Computed values

Q: What does r²SCAN give for Ca2LaSbO6 (P21/c)?
A: The peak center of the strongest Raman line is 693 cm^-1, the area percentage of the strongest Raman peak is 25, the Raman scattering efficiency S of the strongest mode is 100 ×10⁻⁹ per cm per sr, the Raman scattering efficiency dS/dΩ summed over all modes is 400 ×10⁻⁹ per cm per sr and the isotropic average of the electronic dielectric tensor is 3.80.

Q: What does r2SCAN+rVV10 and r2SCAN give for barium calcium zinc phosphide (BaCaZnP2) (Cmc2_1, no. 36)?
A: The peak center of the strongest Raman line is 295 cm^-1, the area percentage of the strongest Raman peak is 12, the Raman scattering efficiency S of the strongest mode is 570 ×10⁻⁹ per cm per sr, the Raman scattering efficiency dS/dΩ summed over all modes is 4700 ×10⁻⁹ per cm per sr and the isotropic average of the electronic dielectric tensor is 8.85.

Task: estimate the r²SCAN result for KIO2F2 (Pca2_1, no. 29).
Answer: peak center of the strongest Raman line 808 cm^-1, area percentage of the strongest Raman peak 24, Raman scattering efficiency S of the strongest mode 240 ×10⁻⁹ per cm per sr, Raman scattering efficiency dS/dΩ summed over all modes 1000 ×10⁻⁹ per cm per sr and isotropic average of the electronic dielectric tensor 2.58

Task: estimate the r²SCAN result for NASICON-type NaTi2(PO4)3.
Answer: peak center of the strongest Raman line 1007 cm^-1, area percentage of the strongest Raman peak 22, Raman scattering efficiency S of the strongest mode 300 ×10⁻⁹ per cm per sr, Raman scattering efficiency dS/dΩ summed over all modes 1300 ×10⁻⁹ per cm per sr and isotropic average of the electronic dielectric tensor 3.52

Q: What does r²SCAN give for Ga4As3P (P-43m)?
A: The peak center of the strongest Raman line is 264 cm^-1, the area percentage of the strongest Raman peak is 59, the Raman scattering efficiency S of the strongest mode is 2000 ×10⁻⁹ per cm per sr, the Raman scattering efficiency dS/dΩ summed over all modes is 3400 ×10⁻⁹ per cm per sr and the isotropic average of the electronic dielectric tensor is 10.92.
Experimentally, GaP0.25As0.75 (alloy, F-43m) has an electronic permittivity of 10.291 (single crystal, 300 K, infrared optical measurement).

Task: estimate the r2SCAN+rVV10 and r2SCAN result for AgAl3As2Te2 (P-4m2, no. 115).
Answer: peak center of the strongest Raman line 105 cm^-1, area percentage of the strongest Raman peak 35, Raman scattering efficiency S of the strongest mode 1000 ×10⁻⁹ per cm per sr, Raman scattering efficiency dS/dΩ summed over all modes 2900 ×10⁻⁹ per cm per sr and isotropic average of the electronic dielectric tensor 8.00

Q: What does r2SCAN+rVV10 and r2SCAN give for ordered Bi2Se1.5S1.5 (Pmc2_1, no. 26)?
A: The peak center of the strongest Raman line is 174 cm^-1, the area percentage of the strongest Raman peak is 20, the Raman scattering efficiency S of the strongest mode is 19000 ×10⁻⁹ per cm per sr, the Raman scattering efficiency dS/dΩ summed over all modes is 95000 ×10⁻⁹ per cm per sr and the isotropic average of the electronic dielectric tensor is 13.60.

Q: What does r²SCAN give for ZnH4C4O4 (C2, no. 5)?
A: The peak center of the strongest Raman line is 3051 cm^-1, the area percentage of the strongest Raman peak is 26, the Raman scattering efficiency S of the strongest mode is 80 ×10⁻⁹ per cm per sr, the Raman scattering efficiency dS/dΩ summed over all modes is 310 ×10⁻⁹ per cm per sr and the isotropic average of the electronic dielectric tensor is 2.45.

Q: What does r²SCAN give for calcium oxide (CaO2) (Pna2_1, no. 33)?
A: The peak center of the strongest Raman line is 888 cm^-1, the area percentage of the strongest Raman peak is 32, the Raman scattering efficiency S of the strongest mode is 230 ×10⁻⁹ per cm per sr, the Raman scattering efficiency dS/dΩ summed over all modes is 710 ×10⁻⁹ per cm per sr and the isotropic average of the electronic dielectric tensor is 3.21.

Q: What does r²SCAN give for NaInSi2O6 (C2/c)?
A: The peak center of the strongest Raman line is 314 cm^-1, the area percentage of the strongest Raman peak is 22, the Raman scattering efficiency S of the strongest mode is 26 ×10⁻⁹ per cm per sr, the Raman scattering efficiency dS/dΩ summed over all modes is 120 ×10⁻⁹ per cm per sr and the isotropic average of the electronic dielectric tensor is 2.87.

Task: estimate the r²SCAN result for magnesium phosphide (MgP2) (P4_32_12, no. 96).
Answer: peak center of the strongest Raman line 147 cm^-1, area percentage of the strongest Raman peak 18, Raman scattering efficiency S of the strongest mode 450 ×10⁻⁹ per cm per sr, Raman scattering efficiency dS/dΩ summed over all modes 2500 ×10⁻⁹ per cm per sr and isotropic average of the electronic dielectric tensor 6.88

Task: estimate the r2SCAN+rVV10 and r2SCAN result for BaSr3Bi2O (I4mm).
Answer: peak center of the strongest Raman line 75 cm^-1, area percentage of the strongest Raman peak 28, Raman scattering efficiency S of the strongest mode 650 ×10⁻⁹ per cm per sr, Raman scattering efficiency dS/dΩ summed over all modes 2300 ×10⁻⁹ per cm per sr and isotropic average of the electronic dielectric tensor 8.24

Q: What does r²SCAN give for Lu5Y11O24 (P1)?
A: The peak center of the strongest Raman line is 376 cm^-1, the area percentage of the strongest Raman peak is 21, the Raman scattering efficiency S of the strongest mode is 40 ×10⁻⁹ per cm per sr, the Raman scattering efficiency dS/dΩ summed over all modes is 190 ×10⁻⁹ per cm per sr and the isotropic average of the electronic dielectric tensor is 3.79.

Task: estimate the r²SCAN result for Na2ZnGeO4 (Pc, no. 7).
Answer: peak center of the strongest Raman line 766 cm^-1, area percentage of the strongest Raman peak 42, Raman scattering efficiency S of the strongest mode 63 ×10⁻⁹ per cm per sr, Raman scattering efficiency dS/dΩ summed over all modes 150 ×10⁻⁹ per cm per sr and isotropic average of the electronic dielectric tensor 2.88

Q: What does r²SCAN give for ε-Bi2O3 (Pccn, no. 56)?
A: The peak center of the strongest Raman line is 280 cm^-1, the area percentage of the strongest Raman peak is 28, the Raman scattering efficiency S of the strongest mode is 780 ×10⁻⁹ per cm per sr, the Raman scattering efficiency dS/dΩ summed over all modes is 2800 ×10⁻⁹ per cm per sr and the isotropic average of the electronic dielectric tensor is 5.13.

Task: estimate the r²SCAN result for rhombohedral AlF3.
Answer: peak center of the strongest Raman line 188 cm^-1, area percentage of the strongest Raman peak 93, Raman scattering efficiency S of the strongest mode 13 ×10⁻⁹ per cm per sr, Raman scattering efficiency dS/dΩ summed over all modes 14 ×10⁻⁹ per cm per sr and isotropic average of the electronic dielectric tensor 1.93